DFT results

Q: What does vdW-DF-cx give for LaHBr2 (R3m)?
A: The D_calc is 4.93 g/cm3 and the E_compound − E_competing phases is -42 meV per atom.

Task: estimate the r2SCAN+rVV10 result for cubic SnS (P2_13).
Answer: D_calc 4.81 g/cm3, E_compound − E_competing phases 45 meV per atom and E_coh 3.75 eV atom⁻¹
Measurements on SnS (Pnma) find a cohesive energy of 682 kJ/mol, or 3.53 eV per atom (heats of formation). Measurements on SnS (herzenbergite, Pnma) find a density of 5.22 g/cm³.